Calculated properties

detailed balance with unit sticking on rev-vdW-DF2 gives Al(acac)I2 adsorbed on Al/Cu-terminated θ-CuAl2(101) (acac: acetylacetonate) (remark: this method missed its lab check on binding energies; some starts fell apart, so it may be short-lived) a log10 of the desorption rate constant in s⁻¹ (200 °C) of 7.9, a log10 of the desorption rate constant in s⁻¹ (300 °C) of 10.0 and a log10 of the desorption rate constant in s⁻¹ (400 °C) of 11.4.
detailed balance with unit sticking on optB88-vdW//rev-vdW-DF2 gives Al(EtCp) adsorbed on Al-terminated Ni2Al3(10-11) (remark: the same calculation in rev-vdW-DF2 missed its lab check on binding energies) a log10 of the desorption rate constant in s⁻¹ (200 °C) of -2.2, a log10 of the desorption rate constant in s⁻¹ (300 °C) of 1.2 and a log10 of the desorption rate constant in s⁻¹ (400 °C) of 3.5.
detailed balance with unit sticking on optB88-vdW//rev-vdW-DF2 predicts that adsorbed CH3 on Rh(100) (remark: the same calculation in rev-vdW-DF2 missed its lab check on binding energies) has a log10 of the desorption rate constant in s⁻¹ (200 °C) of -5.6, a log10 of the desorption rate constant in s⁻¹ (300 °C) of -1.8 and a log10 of the desorption rate constant in s⁻¹ (400 °C) of 0.8.
detailed balance with unit sticking on optB88-vdW//rev-vdW-DF2 gives N(CH3)3 adsorbed on Al/Ru-terminated RuAl(110) (remark: the same calculation in rev-vdW-DF2 missed its lab check on binding energies) a log10 of the desorption rate constant in s⁻¹ (200 °C) of 5.5, a log10 of the desorption rate constant in s⁻¹ (300 °C) of 7.4 and a log10 of the desorption rate constant in s⁻¹ (400 °C) of 8.7.